Simulation summary

Cd2MgSTe2 (I-4m2)
functional: PBEsol
lowest optical phonon at the zone centre (negative if imaginary): 37.44 cm⁻¹

AgAlSiS4 (I-4), -0.5% biaxial strain in the (001) plane
functional: r2SCAN+D4
lowest optical phonon at the zone centre (negative if imaginary): 65.80 cm⁻¹
mean electronic relative permittivity: 5.023
long-wavelength refractive index (mean over directions): 2.241
birefringence (extraordinary less ordinary index): -0.008

AgAuSn (I4mm)
functional: PET-MAD-S 1.6 (machine-learned potential)
lowest optical phonon at the zone centre (negative if imaginary): 68.58 cm⁻¹

BiGaO2S (P4mm)
functional: LDA
lowest optical phonon at the zone centre (negative if imaginary): 116.6 cm⁻¹

Li3NbO4 (lithium orthoniobate) (I4/mmm)
functional: PBEsol
lowest optical phonon at the zone centre (negative if imaginary): -136.8 cm⁻¹

MgHgS2 (P3m1), +0.75% uniaxial strain along [1-100]
functional: PBEsol
lowest optical phonon at the zone centre (negative if imaginary): 23.29 cm⁻¹

D022 TaNi3, -1.2% biaxial strain in the (100) plane
functional: PET-OMat-S (machine-learned potential)
lowest optical phonon at the zone centre (negative if imaginary): 163.2 cm⁻¹

trigonal lithium niobate, -1% biaxial strain in the (0001) plane
functional: r²SCAN
lowest optical phonon at the zone centre (negative if imaginary): 160.6 cm⁻¹
mean lattice thermal conductivity at 300 K: 5.240 W/(m K)
lattice thermal conductivity across the c axis at 300 K: 4.806 W/(m K)
lattice thermal conductivity along the c axis at 300 K: 6.107 W/(m K)
mean lattice thermal conductivity at 300 K with a single isotope of each element: 5.251 W/(m K)
observed: unstrained LiNbO3 (R3c): thermal conductivity = 4.6 W/(m K), thermal conductivity = 4.5 W/(m K) (single crystal, in the basal plane, 300 K), thermal conductivity = 4.4 W/(m K) (single crystal, along c, 300 K)